Simulation summary

According to r2SCAN+rVV10, a single W adatom on one layer of pseudomorphic Pd on Cu(100) (remark: this method missed its lab check on metal adatoms; a lower site may have been missed; probably depends on the cell's size; the added element's arrangement is assumed; one such structure, met by chance) has an adsorption energy from the isolated gas-phase atom, surface-incorporated or rearranged configuration of -7.173 eV.

According to r2SCAN+rVV10, a single Ir adatom at a close-packed step of Pt(100) (remark: this method missed its lab check on metal adatoms; the program warned about an electronic state; functionals disagree on its spin; one such structure, met by chance) has an adsorption energy from the isolated gas-phase atom, surface-incorporated or rearranged configuration of -6.459 eV.

At the r2SCAN+rVV10 level, an isolated W atom adsorbed at the B-type ledge of Ir(111) (triangular microfacet geometry) (remark: this method missed its lab check on metal adatoms; the program warned about an electronic state; one such structure, met by chance) shows an adsorption energy from the isolated gas-phase atom, surface-incorporated or rearranged configuration of -8.123 eV.